Task: estimate the DD-r2SCAN result for the chlorine–arsenic complex (Cl_i–As_Si) in c-Si (charge-state-specific ground-state geometry).
Answer: relaxation volume (charge 0) 21.5 Å³, slope of the formation energy with tensile biaxial strain in the (001) plane (charge 0, minimum over orientations) -183 meV/%, slope of the formation energy with tensile biaxial strain in the (001) plane (charge 0, maximum over orientations) -161 meV/%, slope of the formation energy with tensile strain under uniaxial stress along [110] (charge 0, minimum over orientations) -189 meV/% and slope of the formation energy with tensile strain under uniaxial stress along [110] (charge 0, maximum over orientations) 18 meV/%